Formula  Space group  Functional  Result
MoRuB  Pnma  r²SCAN  imaginary part of the dielectric constant due to interband transitions at 0.5 eV 52; imaginary part of the dielectric constant due to interband transitions at 0.75 eV 34; imaginary part of the dielectric constant due to interband transitions at 1 eV 42; imaginary part of the dielectric constant due to interband transitions at 1.25 eV 31; imaginary part of the dielectric constant due to interband transitions at 1.5 eV 30; imaginary part of the dielectric constant due to interband transitions at 2 eV 34
La₂Al₃Ge  P6̄m2  r²SCAN  imaginary part of the dielectric constant due to interband transitions at 3 eV 13; imaginary part of the dielectric constant due to interband transitions at 5 eV 9.5
Cu₂PdSiTe₄  I4̄2m  r2SCAN+rVV10  imaginary part of the dielectric constant due to interband transitions at 0.5 eV 57; imaginary part of the dielectric constant due to interband transitions at 0.75 eV 20; imaginary part of the dielectric constant due to interband transitions at 1 eV 11; imaginary part of the dielectric constant due to interband transitions at 1.25 eV 6.7; imaginary part of the dielectric constant due to interband transitions at 1.5 eV 4.1; imaginary part of the dielectric constant due to interband transitions at 2 eV 5.7
SrRhO2  Cmcm  r²SCAN  imaginary part of the dielectric constant due to interband transitions at 3 eV 1.8; imaginary part of the dielectric constant due to interband transitions at 5 eV 3.3
Ni₂Al₅  C2/c  r²SCAN  imaginary part of the dielectric constant due to interband transitions at 3 eV 19; imaginary part of the dielectric constant due to interband transitions at 5 eV 8.4
YAgIn₂  P4/mmm  r²SCAN  imaginary part of the dielectric constant due to interband transitions at 0.5 eV 33; imaginary part of the dielectric constant due to interband transitions at 0.75 eV 32; imaginary part of the dielectric constant due to interband transitions at 1 eV 25; imaginary part of the dielectric constant due to interband transitions at 1.25 eV 21; imaginary part of the dielectric constant due to interband transitions at 1.5 eV 23; imaginary part of the dielectric constant due to interband transitions at 2 eV 23
YPd₂AgGa₂  P3̄m1  r²SCAN  imaginary part of the dielectric constant due to interband transitions at 0.5 eV 58; imaginary part of the dielectric constant due to interband transitions at 0.75 eV 36; imaginary part of the dielectric constant due to interband transitions at 1 eV 22; imaginary part of the dielectric constant due to interband transitions at 1.25 eV 19; imaginary part of the dielectric constant due to interband transitions at 1.5 eV 16; imaginary part of the dielectric constant due to interband transitions at 2 eV 10
RbAu₅  P6/mmm  r²SCAN  imaginary part of the dielectric constant due to interband transitions at 0.5 eV 73; imaginary part of the dielectric constant due to interband transitions at 0.75 eV 18; imaginary part of the dielectric constant due to interband transitions at 1 eV 8.6; imaginary part of the dielectric constant due to interband transitions at 1.25 eV 6.4; imaginary part of the dielectric constant due to interband transitions at 1.5 eV 7.2; imaginary part of the dielectric constant due to interband transitions at 2 eV 7.5
CuGeP₂  I4̄2d  r²SCAN  imaginary part of the dielectric constant due to interband transitions at 3 eV 7.6; imaginary part of the dielectric constant due to interband transitions at 5 eV 10
Sc₅Rh₆Cu  Immm  r²SCAN  imaginary part of the dielectric constant due to interband transitions at 3 eV 11; imaginary part of the dielectric constant due to interband transitions at 5 eV 15
CaNiAlSi₂  I4̄m2  r²SCAN  imaginary part of the dielectric constant due to interband transitions at 0.5 eV 5.9; imaginary part of the dielectric constant due to interband transitions at 0.75 eV 14; imaginary part of the dielectric constant due to interband transitions at 1 eV 20; imaginary part of the dielectric constant due to interband transitions at 1.25 eV 18; imaginary part of the dielectric constant due to interband transitions at 1.5 eV 13; imaginary part of the dielectric constant due to interband transitions at 2 eV 16
Ir₂Zn₅  C2/c  r²SCAN  imaginary part of the dielectric constant due to interband transitions at 0.5 eV 48; imaginary part of the dielectric constant due to interband transitions at 0.75 eV 46; imaginary part of the dielectric constant due to interband transitions at 1 eV 36; imaginary part of the dielectric constant due to interband transitions at 1.25 eV 32; imaginary part of the dielectric constant due to interband transitions at 1.5 eV 26; imaginary part of the dielectric constant due to interband transitions at 2 eV 19